DFT results

Compound; Symmetry; Case; Method; Remark; Result
VNbO5; P2_1/c; -; r²SCAN+U, of the electrons alone, at long wavelengths; -; "refraction index 2.207; double refraction 0.055"
IrLi4; I4/m; -; PBEsol; -; B_0 43 GPa
Cu2SiC2O2F6; P-3; (11-22) facet; r²SCAN+U+rVV10; perhaps lowered by a distortion; surface formation energy 0.14 J/m^2
Co2O3; Pbcn; (100) facet, spin-restricted; r²SCAN; -; surface formation energy 1.61 J/m^2
HfY5N6; C2/m; -; r²SCAN; -; volume per atom 14.0 Å3/atom
MoCrO3; R3c; -; r²SCAN+U; -; "density 6.00 g/cm^3; decomposition energy (negative if stable) 34 meV/atom"
tetragonal SiS2; I-42d; (110) surface; r²SCAN; -; IP 7.03 eV
NiScAs; F-43m; -; HSE06; -; calculated band gap 0.71 eV
AlGaOs3Si3; P-1; -; r²SCAN; -; B_0 220 GPa
Al4ZnNi; P4/mmm; (111) facet, spin-restricted; r²SCAN; -; surface formation energy 1.36 J/m^2
Cd2AgBaNa2P3; C222_1; -; HSE06; -; "calculated E_g^dir 0.88 eV; calculated energy gap including spin-orbit interaction 0.88 eV"
CuErO2; P6_3/mmc; -; r²SCAN+U; -; "highest zone-centre vibrational wavenumber excluding the longitudinal-optical (LO) shift 734 cm⁻¹; fraction of the total IR intensity in the strongest line 62 %; IR intensity of the strongest mode 1304 km/mol per formula unit; volume-normalised total infrared band strength 35.13 km/mol per Å³; position of the strongest IR band 320 cm⁻¹"
Y2NiIr; Fm-3m; spin-orbit: if heavy; the bands' velocities (r²SCAN, with PBEsol's spin-orbit correction); -; Drude plasma energy at the r2SCAN level, with any correction for the spin-orbit interaction 5.13 eV
Cu3Se4; R-3m; -; optB86b-vdW; -; volume per atom 20.4 Å3/atom
Bi3Au3La3As; R3c; temperature: 900, bands: hse06, carriers: holes, doping: 19; strained cells' levels (r²SCAN, without spin-orbit coupling); -; deformation potential constant for holes 1.0 eV
VF2; Pa-3; -; r²SCAN; -; "maximum magnetic moment on an individual atom 2.28 μ_B; saturation magnetisation μ_0M_s 0.00 T; lowest energy among non-FM spin configurations, referenced to FM -1 meV per magnetic atom"
Si7Se12S2; C2; -; HSE06; -; "calculated E_g^dir 3.61 eV; density 2.11 g/cm^3; decomposition energy (negative if stable) 16 meV/atom"
NiTe2; Pnma; start: r²SCAN; G0W0 from r²SCAN; -; "G0W0 electron lifetime at 2 eV 3.8 fs; G₀W₀ IMFP for 2 eV electrons 1.4 nm; G0W0 hole lifetime at 2 eV 5.1 fs; hole λ_inel (2 eV, G₀W₀) 0.7 nm; G₀W₀ IMFP for 5 eV electrons 2.3 nm"
PtMo2; Cmcm; -; r²SCAN; -; "density 13.80 g/cm^3; decomposition energy (negative if stable) 142 meV/atom; DOS at the Fermi level 0.75 per eV per atom"
SnTiCl6; R3; -; r²SCAN+rVV10; -; volume per atom 25.0 Å3/atom
nasonite (Pb6Ca4Si6O21Cl2); -; -; HSE06; -; calculated band gap 4.52 eV
γ-BiB3O6; P2_1/c; -; HSE06; -; "thermal-conductivity-weighted median phonon mean free path at 300 K from HSE06 BTE calculations 9.1 nm; κ_L,avg (300 K, isotopically pure, BTE, HSE06) 4.08 W/(m·K); relative contribution of four-phonon processes to the scattering of heat-carrying modes at 300 K, from the Boltzmann transport equation with HSE06 6.7 %"
Mo2Zn2Li2O9; P-3c1; -; HSE06; -; net magnetization 0.00 Bohr magnetons per atom
antifluorite Li2Te; Fm-3m; (111) facet; r²SCAN; -; IP 4.72 eV